Calculated properties

1. Au₃Al₂ in Pnma, no. 62: r2SCAN theoretical bandgap 0.00 eV
2. LiSrBr₃ in C2/c, no. 15: HSE06 theoretical bandgap 5.57 eV
3. CaSc₄S₆ in Cmcm, no. 63: r2SCAN theoretical bandgap 0.00 eV
4. Tl₂PbVCl₆ in P1̄, no. 2: HSE06 theoretical bandgap 3.15 eV